Calculated properties

With HSE06 on r2SCAN geometries, we obtain for an O atom (bonded to 1 In, 2 Ga and 1 Zn at 1.86 to 2.15 Å) in amorphous In-Ga-Zn oxide (In:Ga:Zn = 4:1:1) (defect-free, quenched sample 6) (remark: such values missed their lab check; a learned potential made the glass) a ¹⁷O quadrupolar coupling constant C_Q of -2.23 MHz.
Calculations on an ordered monolayer of the thiol C11H22S (R-SH → RS* + ½ H2, R = undec-10-enyl) on clean Cu(100) (packing density 5.26 molecules/nm², 2 per supercell) with rev-vdW-DF2 (remark: this kind of calculation missed its lab check; without the metal adatoms that real thiolates bind; such changes were mostly too negative) yield a work function shift relative to the uncoated surface of -1.43 eV.
With rev-vdW-DF2//r2SCAN+rVV10, we obtain for the etch step HBr(g) → Br (held as an anion, near the surface but with no covalent bond to it) + H (on 1 O) (HBr splitting its H-Br bond, starting over Ta and O) on a-Ta2O5 with 4.7 surface OH sites per nm² (supercell cross-section 1.27 nm²) (remark: not checked against measurements; one patch of a glass that a learned potential made; the surface is metastable, as it has a lower form) an initial-state adsorption energy Ead (negative for binding) of -0.40 eV and an energy change on forming the product from the separated reactants of -0.91 eV.
Calculations on *Co(CH2CHCH2)(CO)3 + *O → *Co(CO)3 + *CH2CHCH2O on Co(0001) with harmonic transition-state theory on optB88-vdW//rev-vdW-DF2 (remark: the same calculation in rev-vdW-DF2 missed its lab check on barriers; a ligand is bound by another atom than usual; only an estimate, as no saddle converged) yield a base-10 logarithm of the per-site forward rate constant in s⁻¹ at 200 °C and unit coverages of -3.4, a base-10 logarithm of the per-site forward rate constant in s⁻¹ at 300 °C and unit coverages of -0.5, a base-10 logarithm of the per-site forward rate constant in s⁻¹ at 400 °C and unit coverages of 1.6 and a 300 °C reverse rate constant per site at unit coverages, log10(k/s⁻¹) of 2.1.
Calculations on the point defect Se_O in hafnon (HfSiO4) with r2SCAN meta-GGA yield a Se local moment for q = +5 (PAW sphere) of 0.46 Bohr magnetons and a Se local moment for q = +1 (PAW sphere) of 0.47 Bohr magnetons.
Calculations on gaseous Zr(OtBu)3 (name: tris(tert-butoxo)zirconium) with G0W0@ωB97X-D3(BJ)//ωB97X-D3(BJ) (remark: not checked against measurements) yield a vertical ionization energy from occupied level 13 (counted from the HOMO, degenerate levels as one) of 24.4 eV, a vertical ionization energy from occupied level 14 (counted from the HOMO, degenerate levels as one) of 29.5 eV, a vertical ionization energy from occupied level 15 (counted from the HOMO, degenerate levels as one) of 35.3 eV and a vertical ionization energy from occupied level 16 (counted from the HOMO, degenerate levels as one) of 36.4 eV.
Calculations on a Ga atom (bonded to 4 O; to 5 O without the defect; 3.37 Å from the defect) at an O vacancy with one H 2.9 Å away (charge -1; as H on metal; the missing O was bonded to 3 Ga; the metals nearest to the vacant site are Ga at 1.6 Å, Ga at 1.6 Å, Ga at 2.1 Å, Ga at 3.4 Å and Ga at 3.4 Å) in amorphous Ga-Zn-O with Ga:Zn = 5:1 with r2SCAN meta-GGA (remark: not checked against measurements; a learned potential made the glass; metals trap two of the electrons; without the cell's charged background, about 0.2 eV higher per unit of positive charge; with the core hole its sign may differ) yield an initial-state contribution to the Ga 1s binding energy shift from the average over Ga atoms in the defect-free film of 0.16 eV and an initial-state ΔBE(Ga 1s) vs. the same atom without the defect of 0.10 eV.
Calculations on Ti on Zr's site next to Y on Zr's site in monoclinic ZrO2 in P21/c (in its lowest form at each charge) with HSE06 hybrid DFT (remark: the pair may not be bound; not checked against measurements) yield a (-/2-) double acceptor level above the valence band of 4.06 eV, a ∂(ε(-1/-2) − E_VBM)/∂P of 16 meV/GPa and a pressure dependence of the (-1/-2) level depth below EC, d(EC − ET)/dP of -19 meV/GPa.
With harmonic transition-state theory on r2SCAN+rVV10//rev-vdW-DF2, we obtain for the reaction CH2C(C)CH* → CH2CC* + CH* on Al/Cu-terminated η2-CuAl(001) (axes b < c < a) (remark: the same calculation in rev-vdW-DF2 missed its lab check on barriers) a lg(k_fwd/s⁻¹) at 200 °C of -0.8, a lg(k_fwd/s⁻¹) at 300 °C of 1.6, a lg(k_fwd/s⁻¹) at 400 °C of 3.4 and a 300 °C reverse rate constant per site at unit coverages, log10(k/s⁻¹) of -1.4.
Calculations on the reaction Si-C + CH3OH → Si-OCH3 + H-C of one molecule with one Si-C bond in hydrogen-free silicon oxycarbide glass with 9 atomic percent carbon (simulated as Si42C10O64) (cleavage of one 1.94 Å bond chosen for a low-lying transition state, between an attacked Si bonded to 3 O and 1 C and a leaving C bonded to 4 Si at 106°, 110° and 114° to the cleaved bond) with rev-vdW-DF2 on r2SCAN+rVV10 geometries (remark: not checked against measurements; the glass is a bond-switching model) yield an E(pre-reaction complex) − E(empty glass) − E(free molecule) of -0.67 eV.
With rev-vdW-DF2, we obtain for the reaction Co(acac)2* → Co(acac)* + acac* on Co/Si-terminated CoSi2(110) (acac: acetylacetonate) (remark: this method missed its lab check) a forward barrier Ea,fwd, referenced to the adsorbed reactant of 0.94 eV and a transition-state energy relative to the gas-phase reactant of -2.14 eV.
With rev-vdW-DF2, we obtain for CH3CH2OH* → CH3CH2O* + H* on Ir(111) precovered with 7.8 Cl/nm² (cell cross-section 1.03 nm^2) (remark: not checked against measurements; the layer rearranges into a higher form than its reference, and a lower one may exist; the search may have missed a lower arrangement of the layer) a reaction energy E_rxn, non-interacting separate adsorbates of 0.96 eV.